Simulation summary

[r2SCAN+rVV10] one H₂O molecule on a suspended 1H-MoS₂ monolayer with a nanopore of one ring, three Mo and three S columns missing, at the penetration transition state (remark: the gas bonds to the opening on its way, and may stay there; the molecule can also react with the sheet): COM distance from the sheet midplane = 0.01 Å, lateral distance of the center of mass from the defect center = 1.50 Å, acute angle between the line from the molecule's O to the mean of its H and the sheet's normal = 89 degrees, net molecular charge (Bader) = 0.03 e, shortest O(molecule)–Mo(sheet) distance = 2.10 Å, maximum O–H bond distance in the guest molecule = 0.977 Å